{"compound": "amorphous SiO2 slab with an areal density of 4.1 OH per nm²", "system": "etch step (*O)3Si(OH) + H2O(g) → (*O)2Si(OH)2 + *OH (H2O breaking the Si-O back bond), initial Si site coordination: 4 O at 1.60/1.63/1.64/1.64 Å, A_cell = 1.45 nm²", "method": "r²SCAN+rVV10", "remark": "one patch of a glass that a learned potential made; one site of one small amorphous model; the surface is metastable, as it has a lower form", "d(Si–O) of the new bond in the product [Å]": 1.62, "d(O–H) of the new bond in the product [Å]": 0.97}
{"compound": "Cl-covered Si0.5Ge0.5(100) surface (2×1, 1 Cl on each dimer atom)", "system": "etch step (*Ge)SiCl3 → *GeCl + SiCl2(g) (SiCl2 leaving; once the site has reacted with 2 Cl2), at the Si that starts bonded to Cl at 2.07, Cl at 2.07, Cl at 2.08, Cl at 2.69 and Ge at 2.55 Å, whose 2.07 Å bond breaks, whose 2.55 Å bond breaks, 1.22 nm² cell", "method": "RPBE//r²SCAN+rVV10", "remark": "not checked against measurements; includes the strain of a crowded layer; may include the relief of strain in an etched pit; one random arrangement of the alloy; other bonds change too", "reaction energy (to the adsorbed products, before desorption) [eV]": 0.23}
{"compound": "rutile titania", "system": "germanium on the titanium site, dopant-favourable growth limit, (Δμ_Ge, Δμ_Ti) = (-3.25, -7.76) eV with respect to the elements", "method": "r²SCAN with HSE06 band edges + a polaron self-interaction correction", "remark": "not checked against measurements", "energy of formation for net charge +1 with the electron chemical potential at the VBM [eV]": 0.08}
{"compound": "amorphous In-Ga-Zn oxide (In:Ga:Zn = 3:1:1)", "system": "In atom (bonded to 6 O; 3.87 Å from the defect) at interstitial H (charge -1; as a hydroxyl; nearest metals In at 2.6 Å, In at 2.6 Å, In at 3.2 Å, Ga at 3.3 Å and Zn at 3.7 Å)", "method": "HSE06 on r²SCAN geometries", "remark": "such values missed their lab check, which had only other elements; a learned potential made the glass; metals trap two of the electrons, and in HSE06 such forms are almost never as stable as charge +1", "C_Q(¹¹⁵In) [MHz]": -210}
{"compound": "reaction Ru(tmm)(CO)3(g) + 20/3 [Al(CH3)2Cl]2(g) + 4/3 H2(g) → RuAl2(s) + 14/3 AlH(CH3)2(g) + 20/3 Al(CH3)Cl2(g) + 2 C2H2(g) + 3 CO(g) + 32/3 CH3(g)", "system": "tmm: trimethylenemethane", "method": "ωB97M-V with measured sublimation enthalpies and rev-vdW-DF2's formation energy of the solid", "remark": "this method missed its lab check", "heat of reaction at 298 K (ΔH) [eV]": 33.90}
{"compound": "monoclinic zirconium dioxide", "space_group": "P21/c", "system": "pair made of silicon on the zirconium site and carbon on the oxygen site, charge state +2, 3-fold coordinated O site, C1 symmetry", "method": "RPBE at r²SCAN's lattice", "average C–O bond length over 2 bonds to the defect C [Å]": 1.447, "average Si–O bond length over 2 bonds to the defect Si [Å]": 1.762}
{"compound": "clean c-TaN(100) with a distorted structure", "system": "O atom (bonded to Ta of the surface) of reacted O3 (split into 3 × O (on Ta)), adsorbed at an areal density of 0.65/nm²", "method": "RPBE ΔSCF on r²SCAN+rVV10 geometries", "remark": "its lab check passed, but had no case like this; the thin slab distorts; the surface is metastable, as it has a lower form; the slab is probably too thin, so it may be 0.4 eV off; other products may be lower", "O 1s core-electron binding energy (CEBE) from E_F on a scale anchored to one measured line [eV]": 529.90}
{"compound": "reaction of H3PO4 with Si(CH3)(OH)2–NHSiH3 (model compound for SiCN) that cleaves the Si–N linkage in aqueous solution", "system": "associative pathway, 3 additional explicit waters, etchant concentration 1 mol/L", "method": "r²SCAN-D4/SMD//B3LYP-D4", "remark": "this method missed its lab check; the change with temperature is unreliable; ωB97M-V's Si-N barriers are far below those from measured etch rates", "decadic logarithm of the Eyring–Polanyi rate per bond in s⁻¹ at 80 °C with etchant at 1 mol dm⁻³": 5.3, "decadic logarithm of the Eyring–Polanyi rate per bond in s⁻¹ at 160 °C with etchant at 1 mol dm⁻³": 4.6}
{"compound": "amorphous In-Zn mixed oxide with a molar In-to-Zn ratio of 1:2", "system": "O atom (bonded to 3 In and 2 Zn at 2.06 to 2.54 Å), non-defective cell, melt-quench realization 2", "method": "r²SCAN with semicore states", "remark": "such values missed their lab check; a learned potential made the glass", "¹⁷O quadrupolar coupling constant C_Q [MHz]": -1.39}
{"compound": "amorphous In-Ga mixed oxide with a molar In-to-Ga ratio of 1:2", "system": "O atom (neighbours Ga at 1.82 Å (which has 3 O), Ga at 1.92 Å (4 O), In at 2.11 Å (6 O); 3.21 Å from the defect) at an O vacancy (charge +1; the missing O was bonded to 3 Ga; nearest metals Ga at 2.0 Å, Ga at 2.1 Å, Ga at 2.4 Å, Ga at 2.8 Å and Ga at 3.3 Å)", "method": "LAK on r²SCAN geometries", "remark": "not checked against measurements; a learned potential made the glass; this form is never the stable one in HSE06", "oxygen-17 isotropic hyperfine coupling (HFC) [MHz]": -30.0, "principal value of A(¹⁷O) with the smallest magnitude [MHz]": -21.3, "intermediate-magnitude principal value of the ¹⁷O hyperfine tensor [MHz]": -21.7, "oxygen-17 principal hyperfine parameter A of largest magnitude [MHz]": -47.1}
{"compound": "BCl3/monolayer MoS2, freestanding", "system": "molecular adsorption, coverage 0.72 nm⁻²", "method": "ωB97M-V//r²SCAN+rVV10", "remark": "not checked against measurements", "energy of adsorption, negative when adsorption is favorable [eV]": -0.44}
{"compound": "gas-phase reaction CF4 → CF3 + F", "method": "CCSD(T)//PBE0-D3(BJ)", "enthalpy of reaction at 298 K [kJ mol⁻¹]": 540.4}
{"compound": "AlB2-type TaB2", "space_group": "P6/mmm", "system": "r2SCAN structure", "method": "r²SCAN + SOC + Boltzmann transport with a constant mean free path", "remark": "the same calculation in r2SCAN missed its lab check", "ordinary low-field Hall coefficient R_H for B ∥ a at 295 K (negative for electrons) [×10⁻¹⁰ m³/C]": -1.31, "ordinary Hall coefficient R_0 in the low-field limit (T = 295 K, H ∥ c, negative for electrons) [×10⁻¹⁰ m³/C]": -0.913, "direction-averaged initial slope dρ_H/dB of the ordinary Hall resistivity at 295 K (negative if electron-like) [×10⁻¹⁰ m³/C]": -1.18}
{"compound": "low-density amorphous InGaZnO4 (5.24 g/cm³)", "system": "In atom (with a share of the trapped electrons; neighbours O at 2.11, 2.12 and 2.18 Å; nearest metal In at 2.67 Å; 2.66 Å from the defect) at interstitial H (charge -1; as a hydroxyl; nearest metals Ga at 2.6 Å, In at 2.7 Å, In at 2.7 Å, In at 2.9 Å and Zn at 3.0 Å)", "method": "HSE06 on r²SCAN geometries", "remark": "such values missed their lab check, which had only other elements; a learned potential made the glass; metals trap two of the electrons, and in HSE06 such forms are almost never as stable as charge +1; includes a lasting rearrangement of the glass", "C_Q(¹¹⁵In) [MHz]": -397, "electric field gradient asymmetry parameter": 0.62}
{"compound": "trisilylamine adsorbed on bare Si(100), with buckled dimers (p(2×2))", "system": "molecular adsorption, coverage 0.85 nm⁻²", "method": "r²SCAN+rVV10", "remark": "at best metastable, as a reacted form is lower in r2SCAN+rVV10", "Q_Bader(adsorbate), net [e]": -0.16, "adsorption-induced change in vacuum level, ΔE_vac [eV]": -0.93}
{"compound": "hexagonal cobalt", "space_group": "P63/mmc", "system": "alternating A- and B-type close-packed steps on the (0001) surface, stepped (01-14) face without reconstruction, monolayer steps, 4.2 Å terrace width, two alternating steps averaged, mean of the 7-coordinate Co atoms counting bonds up to 2.92 Å", "method": "PBEsol", "outward displacement from the bulk position normal to the vicinal surface [Å]": -0.11, "average relative bond-length change Δd/d_bulk [%]": -2.0, "ε_d − E_F (occupied states only) [eV]": -2.01, "atomic magnetic moment [μ_B]": 1.81}